DFT results

a free-standing (001) film of 6 cation layers cut from monoclinic (P21/c) ZrO2 (2×1 cell, bare, doped with 1 Sn for Zr per 54 Å² cell, dopants in the outermost cation layer) was studied in r²SCAN+rVV10 (remark: this method missed its lab check), where its segregation energy from the film's middle (negative if favorable) equals -0.137 eV per Sn.